Computed values

Formula & Symmetry & System & Theory & Result \\
\hline
NaBaP(10$\bar{1}$0) surface & P$\bar{6}$2m & 20.4 Å thick & r2SCAN & electron affinity 1.5 eV \\
ordered Mg$_{0.5}$Zn$_{0.5}$S$_{0.75}$Se$_{0.25}$(11$\bar{2}$0) surface & P3m1 & 7.9 Å thick & r2SCANh & ionization potential 6.6 eV \\